Q: What does r2SCAN give for ThCr2Si2-type BaRu2As2 (I4/mmm)?
A: The highest Γ-point phonon frequency without LO–TO splitting is 278 cm^-1, the wavenumber of the softest optical phonon is 76 cm^-1 and the vibrational frequency of barium moving in phase with its own copies is 70 cm^-1.

Q: What does r2SCAN give for Ta3NiH4 (P4/mmm, #123)?
A: The highest Γ-point phonon frequency without LO–TO splitting is 1384 cm^-1, the wavenumber of the softest optical phonon is 76 cm^-1 and the vibrational frequency of hydrogen moving in phase with its own copies is 1250 cm^-1.